DFT (LDA) predicts that lithium hexahydridoplatinate(IV) (Fm-3m) (uniaxial [110] strain of -2%) has a theoretical Eg^dir of 4.139 eV. DFT-r2SCAN gives FeV2Si2 (P4/mbm) a total magnetic moment per atom of 0.56 μ_B/atom. DFT-HSE06 predicts that the Ca-Ag-Ga compound CaAg6Ga2 (P4/mmm) (remark: doubtful: the k-mesh, or the interpolation on it, may be too coarse) has an average DOS within approximately ±0.2 eV of the Fermi level of 0.252 states/eV per atom. DFT (LDA) gives Zn3N2 (R-3c) an average DOS within approximately ±0.2 eV of the Fermi level of 0.040 states/eV per atom.